DFT results

amorphous Ti45Si30C25, melt-quenched; DFT (PBEsol) (remark: some light atoms bonded to each other; a learned potential made the glass); shortest distance from C to the nearest C: 1.35 Å; shortest distance from C to the nearest Si: 1.83 Å; shortest distance from C to the nearest Ti: 1.96 Å; shortest distance from Si to the nearest Si: 2.29 Å; shortest distance from Si to the nearest Ti: 2.38 Å; shortest distance from Ti to the nearest Ti: 2.58 Å
amorphous Ta30Si45C25, melt-quenched; DFT (PBEsol) (remark: some light atoms bonded to each other; not fully relaxed; a learned potential made the glass); shortest distance from C to the nearest C: 1.34 Å; shortest distance from C to the nearest Ta: 1.99 Å; shortest distance from C to the nearest Si: 1.80 Å; shortest distance from Ta to the nearest Ta: 2.77 Å; shortest distance from Ta to the nearest Si: 2.47 Å; shortest distance from Si to the nearest Si: 2.28 Å